We ran r2SCAN+rVV10 shifted to the HSE06 gap on RhGeS₃ in C2/m and found that its direct absorption onset at α = 10 μm⁻¹ is 1.68 eV and its α_direct at λ = 589 nm is 19 per μm.

We ran DFT (r2SCAN) on PtAgAu2 in P4/mmm and found that its absolute value of eQV_zz/h at the gold nucleus is 16.7 MHz and its position of the highest-frequency peak in the gold NQR spectrum is 8.35 MHz.